Calculated properties

[a mean-field microkinetic model on rev-vdW-DF2 (worse than guessing on published processes)] thermal ALD of HfSi on Si-terminated HfSi(210) (axes b < c < a) from HfI₄, then SiCl₄, then H₂, doses: 10 Pa for 2 s then 100 Pa for 10 s then 100 Pa for 10 s, with 5 s purges (remark: this model missed its lab check; some by-products' volatility is assumed; whether it grows is reversed if a metal atom can join or leave the film with one halogen; no growth of HfSi; that may be false, as this functional puts deposition too far uphill; the amount may depend on the film's assumed reach; not yet steady): net Hf atom uptake per ALD cycle at 400 °C = 0.027 atoms/nm², net Si atom uptake per ALD cycle at 400 °C = 0.090 atoms/nm²